Calculated properties

Task: estimate the MACE-MPA-0 (machine-learned potential) result for Sn2InCuO6 in R3 (+1% uniaxial strain along [11-20]).
Answer: volume per atom 12.8 A^3/atom

Q: What does DD-r2SCANH give for Mg4SSe2Te in C2?
A: The computed energy gap is 3.99 eV.